DFT results

a Si dangling bond (backed by three Si) near the interface of Al2O3 on Si(001), 0.5 Å into the Si from interface 2, the lower (001) face of Si against Al2O3, total charge 0, reaction: Si• + NH3 → Si-NH2 + H / r2SCAN+rVV10 (remark: one path at one site in one model; the bonds that change differ from those named; not checked against measurements) / energy of the transition state relative to the neutral dangling bond alone and NH3 in the gas 0.28 eV